First-principles data

Q: What does HSE give for Ca on Al's site next to a vacancy of N in wurtzite AlN in P63mc (net spin 1 μB at charge -1 and 0 μB at charge -2) (remark: such values missed their lab check)?
A: The emission width at 0 K (hole capture at charge -2) is 0.53 eV.

Task: estimate the HSE result for S on O's site in rutile SnO2 in P42/mnm (net spin 1 μB at charge +1 and 0 μB at charge 0) (remark: one charge is never the lowest (negative U); such values missed their lab check).
Answer: emission width at 0 K (electron capture at charge +1) 0.44 eV